Computed values

When an In atom (bonded to 6 O; 3.89 Å from the defect) at an O vacancy holding two H (charge 0; as two H on metals; the missing O was bonded to 2 In and 1 Zn; nearest metals Zn at 2.0 Å, In at 2.2 Å, In at 2.5 Å, Zn at 2.7 Å and In at 3.5 Å) in amorphous In-Zn oxide (In:Zn = 5:1) is calculated with LAK on r²SCAN geometries (remark: such values missed their lab check, which had only other elements; a learned potential made the glass; includes a lasting rearrangement of the glass), the quadrupole coupling C_Q of ¹¹⁵In is -192 MHz.